Within HSE06, MgAl(HPO4)(PO4)·2H2O in P21 is found to have a theoretical band gap of 7.29 eV.

Within the study of doping limits (r²SCAN+rVV10, against HSE06's band edges), Cd5Te4Se in I-4 is found to have a p-type doping limit above the valence-band top of -0.17 eV and a n-type doping limit below the conduction-band bottom of -0.401 eV.

SbO(PO₄) in C2/c was studied in HSE06, where its theoretical least direct gap equals 4.81 eV and its theoretical band gap with spin-orbit coupling equals 4.81 eV.

KCuZrS₃ (130) in Cmcm was studied in r²SCAN+rVV10, where its surface energy equals 0.55 J/m².

Within r²SCAN, SrCa₂BN₃ in P4/mmm is found to have a formation energy of -1.17 eV per atom.

Fe₆CoSi in R3̄m was studied in r²SCAN, where its theoretical band gap equals 0.00 eV.

Within HSE06, as a correction to r²SCAN+rVV10, AgAlSnSe₄ (110) in I4̄ is found to have an ionisation energy by HSE06 of 6.22 eV and an electron affinity by HSE06 of 4.06 eV.

Within r²SCAN+rVV10, GaAl₄Sb₅ in Imm2 is found to have a formation energy of -0.23 eV per atom.